Simulation summary

m-HfO2, Tc on Hf's site, charge +2, spin 1/2, about C1 symmetry, nucleus: Hf with 7 O at 2.02 to 2.27 Å, 3.32 Å from the atom with the most spin by r2SCAN on HSE06 geometries (remark: hardly checked against measurements for such a metal; the isotropic part lacks core polarization) -> isotropic hyperfine coupling constant of ¹⁷⁷Hf 8.42 MHz, axial part (A∥ − A_iso)/2 of the ¹⁷⁷Hf hyperfine tensor 0.70 MHz